First-principles data

Crystal  Space group  System  Functional  Remark  Result
Ti4 cluster on Rh(111)  -  minimum-energy configuration found, non-reacted with the surface  r2SCAN+rVV10  this method missed its lab check; the slab's magnetism may be an artefact  energy gain per atom on clustering of isolated adatoms (positive if clustering is favorable) -0.27 eV; E_(N−1) + E_1 − E_N (adsorbed clusters and isolated adatom) -0.41 eV; ΔE per atom relative to bulk metal -1.05 eV; energy released per atom on forming the adsorbed cluster from free gas-phase atoms (positive if exothermic) 5.93 eV
chlorinated m-HfO2(-111), Cl areal density 9.2 × 10¹⁴ cm⁻²  -  ligand transfer Cl* + CF3COOH → CF3COO* + HCl, which hands CF3COO to a top Hf atom (originally bonded to 4 O and 3 Cl), 1.31 nm² slab cell  rev-vdW-DF2//r2SCAN+rVV10  not checked against measurements; a far lower form of the product probably exists; includes the strain of a crowded layer  energy of reaction from the isolated reactants to the adsorbed products, without desorption -0.09 eV
tetragonal HfO4Si  I41/amd  Mn-on-Si substitution  r2SCAN with HSE06 band edges  a lower state may be missing; a charge may not be stable; the carriers may be the host's own; this method missed its lab check  highest stable charge q 3 e
monoclinic Ga2O3  -  Ti-on-Ga substitution paired with a Ge-on-Ga substitution, charge +1, spin 1/2, on the Ga site with 4 O at a mean 1.84 Å and the Ga site with 6 O at a mean 2.00 Å, about C1 symmetry, nucleus: Ga with 4 O at 1.82 to 1.88 Å, 3.32 Å from the atom with the most spin  HSE06  rough, as it's sensitive to the k-mesh; the isotropic part lacks core polarization  Fermi contact term for ⁶⁹Ga 44.4 MHz; dipolar hyperfine coupling T(⁶⁹Ga) (A∥ = A_iso + 2T) 1.32 MHz
OOH on N(CH3)2-precovered Mo(110) (4.5 N(CH3)2/nm²)  -  slab cell with a surface area of 1.12 nm²  rev-vdW-DF2  -  Bader charge on the adsorbate (net) -0.80 e; change in work function due to adsorption 0.57 eV; highest harmonic vibrational frequency of the adsorbate 2487 cm^-1
interstitial hydrogen close to the interface of SiO2 with the (11-20) face of 4H-SiC  -  4.3 Å inside a-SiO2 from interface 1, coordinated by 1 O (q = +1) or 1 Si (q = -1)  HSE06  one site in one model  total spin magnetic moment (q = -1) 0.00 μB; shortest interatomic distance from the H atom to a bonded neighbour, Si, charge state -1 1.469 Å; atomic charge of H in the intrinsic atomic orbital basis, charge state -1 -0.22 e
4H-CSi  -  vacancy on the Si sublattice paired with a P-on-Si substitution, h and k Si sites, moment 3 μB for q = 0 and 2 μB for q = -1, metastable structure for q = 0  HSE06  such energies were too low in their lab check  vertical photoluminescence energy for electron capture at charge 0 1.17 eV; vertical photoionization energy for electron emission from charge state -1 1.74 eV; vertical PL energy, valence band hole captured by the defect at q = -1 1.40 eV; vertical absorption energy for exciting a valence band electron to the defect at charge 0 1.97 eV
gaseous BMe2(NEt2)  -  name: (diethylamino)dimethylborane  binary-encounter-Bethe (BEB) theory on G0W0 levels//ωB97X-D3(BJ)  not checked against measurements  Maxwellian EII rate coefficient at kT_e = 2 eV 4.4e-16 m³/s; Maxwellian EII rate coefficient at kT_e = 3 eV 3.9e-15 m³/s; Maxwellian EII rate coefficient at kT_e = 5 eV 2.8e-14 m³/s; Maxwellian EII rate coefficient at kT_e = 10 eV 1.5e-13 m³/s
a-InGaZnO (In:Ga:Zn = 1:3:6)  -  O atom (bonded to 4 Zn; 3.19 Å from the defect) at interstitial H (charge +1; as a hydroxyl; nearest metals Ga at 2.4 Å, Zn at 2.6 Å, Zn at 2.6 Å, Ga at 2.8 Å and Zn at 3.1 Å)  r2SCAN  not checked against measurements; a learned potential made the glass; without the cell's charged background, about 0.2 eV higher per unit of positive charge; with the core hole its sign may differ  O 1s BE shift (initial state only) vs. mean O BE of the defect-free film 0.19 eV; change in the atom's initial-state O 1s binding energy on introducing the defect -0.08 eV
first transition state in the aqueous cleavage of the Hf-O bond of Hf(OH)3-OTi(OH)3 (a cluster model of doped or mixed HfO2) by HF with H3O⁺  -  3 further explicit waters, etchant at 1 mol/L, its parts already together, a path on which the metal first binds the new group; at this point: Hf-F forms  ωB97M-V/SMD//B3LYP-D4  -  Wiberg bond index (WBI) for the Hf-O bond to the departing group 0.60
Ti2N  P42/mnm  Zn on N's site, rich limits set by the pure elements or spontaneous vacancies, ignoring other compounds  r2SCAN  not checked against measurements  heat of solution of bulk zinc at the Ti-rich limit 3.00 eV; heat of solution of bulk zinc at the N-rich limit 7.41 eV
amorphous In-Zn oxide (In:Zn = 1:5)  -  O atom (bonded to 4 Zn at 1.95 to 2.08 Å), defect-free, quenched sample 3  r2SCAN  such values missed their lab check; a learned potential made the glass  ¹⁷O quadrupolar coupling constant C_Q 2.57 MHz; electric field gradient asymmetry parameter 0.51
Si(001)-2×1 slab with Ge as its top layer and no other adsorbates  -  reaction SbH* → Sb* + H* (decomposition of an adsorbed fragment; the group's H moves to a surface Ge atom that is two bonds from its site) bridging the two atoms of one dimer (Ge and Ge), A_cell = 2.36 nm²  r2SCAN+rVV10  not checked against measurements; the path was followed in a higher electronic state  ΔE -0.05 eV
β-Si3N4(0001) with 6.0 OH and 6.0 NH per nm²  -  band of the bend of NH bonded to two Si (mixed with the torsion of OH bonded to Si; the lower in wavenumber of 2 such; one mode per cell) at the reacting site before the step O-H* + SiMe3(NMe2) → O-SiMe3* + HNMe2, 1.5 nm² cell  r2SCAN+rVV10  -  proportion of the band due to the named motion 73 %
slab of Si(111) whose top-layer atoms are each capped with one H  -  etch step (*Si)3SiI + HI(g) → (*Si)2SiI2 + *SiH (HI breaking the Si-Si back bond), A_cell = 1.15 nm²  rev-vdW-DF2//r2SCAN+rVV10  r2SCAN+rVV10 missed its lab check on barriers  E_a (from the adsorbed state) 1.97 eV; saddle-point energy relative to the separated-reactant asymptote 1.74 eV; activation energy of the reverse reaction 1.11 eV; overall energy barrier (largest rise from any state to a later one) 1.97 eV
interstitial B near the interface of HfO2/SiO2 on Si(001) (model 2)  -  0.0 Å into the amorphous SiO2 from interface 3, the second interface of SiO2 with HfO2, bonded to 2 O at charge +3, bonded to 2 Hf + 1 O at charge -1, Fermi level at the VBM of Si, against α-rhombohedral B  HISS  one site in one model; not converged with the cell's size; its depth differs with its charge; not checked against measurements  E_form(q = +2) 1.34 eV
amorphous oxide of In and Zn in the atomic ratio 1:3  -  O atom (bonded to 1 In and 3 Zn; 3.44 Å from the defect) at an O vacancy (charge +2; the missing O was bonded to 4 Zn; nearest metals Zn at 2.2 Å, Zn at 2.4 Å, Zn at 2.5 Å, Zn at 2.8 Å and Zn at 3.5 Å)  HSE06 on r2SCAN geometries  such values missed their lab check; a learned potential made the glass; the sign means little, as η is near 1  ¹⁷O quadrupolar coupling constant C_Q 2.29 MHz
AlN  -  Zr-on-Al substitution paired with a Zn-on-Al substitution, charge +1, spin 1/2, about Cs symmetry, nucleus: Zn with 4 N at 1.96 to 2.18 Å, part of the defect, 2.18 Å from the atom with the most spin  HSE06  the isotropic part lacks core polarization  smallest-magnitude principal value of the ⁶⁷Zn hyperfine tensor -36.1 MHz; intermediate-magnitude principal value of the ⁶⁷Zn hyperfine tensor -62.8 MHz; ⁶⁷Zn principal hyperfine coupling constant (largest in magnitude) -65.4 MHz
silylated alpha-cristobalite SiO2 (101) surface, 2.4 O-SiMe3 and 2.4 OH per square nanometer  -  etch step (*O)Si(CH3)3 + HF(g) + H2O(g) → (*O)SiF(CH3)2 + CH4(g) + H2O(g) (HF replacing CH3, with H2O as the proton's relay), 1.63 nm² slab cell  RPBE//r2SCAN+rVV10  r2SCAN+rVV10 missed its lab check on barriers; a higher saddle may lie on the way  E_a from the adsorbed state 2.58 eV; saddle-point energy relative to the separated reactants 2.09 eV; backward barrier from the adsorbed product state 3.84 eV
zircon-type O4SiZr  -  H at an interstitial site paired with H at an interstitial site, charge +1, spin 1/2, about C1 symmetry, nucleus: H with 1 O at 0.99 Å, part of the defect, 2.91 Å from the atom with the most spin  PBEsol on HSE06 geometries  this charge is never the stable one  isotropic component of the ¹H hyperfine tensor 4.11 MHz; ¹H anisotropic hyperfine constant b (A∥ = a + 2b) 1.67 MHz; ∫(ρ↑ − ρ↓) dV over the atom's Voronoi cell 0.004 electrons
Mg in place of Hf at the 180° domain wall on (100) in polar orthorhombic (Pca21) Hf0.5Zr0.5O2  -  with the tetragonal pattern reversed and the polar layers in register, cations ordered in planes that alternate along c, charge -2, defect at (0, 0, 0) of the non-polar parent's cell, one defect per 51 Å² of wall, wall moving with oxygen crossing the cation plane  r2SCAN+rVV10  not checked against measurements; the wall slides freely from some places; uncorrected for its images' field, which can attract the wall  maximum cumulative energy rise as the domain wall passes the defect, easier direction 0.374 eV; maximum cumulative energy rise as the domain wall passes the defect, harder direction 0.474 eV
pristine α-Al2O3(0001)  -  surface O atom (bonded to 3 Al, and to Si of the adsorbate; 0.1 Å above the adsorbate-free surface's top heavy atom) beside intact adsorbed SiF2, 0.73 nm⁻² coverage  r2SCAN+rVV10  partly dissociated, with a bond stretched by over 18%; at best metastable, as a reacted form is lower  d_min(O–Al) 1.81 Å; longest O–Al bond 2.22 Å; length of the O-Si bond to the adsorbed species 1.77 Å
cubic CV  Fm-3m  F at an interstitial site, F pushes one C aside and takes its lattice position, HF/H2 atmosphere at 1 bar of each gas, barring compound formation  RPBE on rescaled r2SCAN geometries  not checked against measurements; run without spin, though r2SCAN would give the crystal moments  common logarithm of the equilibrium F-to-host atom ratio in solid solution at 100 °C -42.9; common logarithm of the equilibrium F-to-host atom ratio in solid solution at 400 °C -25.5; common logarithm of the equilibrium F-to-host atom ratio in solid solution at 800 °C -17.3
solid Fe(C8H7F3NOS)2(OtBu) (C8H7F3NOS has SMILES Cc1nc(C=C([O-])C(F)(F)F)sc1C)  -  molecular crystal, space group P-1, 2 formula units per primitive cell  r2SCAN+rVV10//rev-vdW-DF2  the same calculation in rev-vdW-DF2 missed its lab check on differences between like compounds; melting and decomposition are ignored; a very soft mode may overstate the entropy and pressure  log10 of the vapor pressure in Pa at 25 °C -13.1; log10 of the vapor pressure in Pa at 175 °C -1.9; log10 of the vapor pressure in Pa at 225 °C 0.3; log10 of the vapor pressure in Pa at 275 °C 2.0; T_subl at p_sat = 1 Torr 551 K